First-principles data

DFT-r2SCAN run on Sn3Ge5 in Pm finished: shortest distance from Sn to its first shell of neighbours = 2.599 Å, longest distance from Sn to its first shell of neighbours = 2.738 Å
DFT-r2SCAN run on CsTlCl3 in Fm-3m finished: lattice constant a = 11.16 Å, density = 4.234 g/cm³, mean distance to the nearest neighbour = 2.913 Å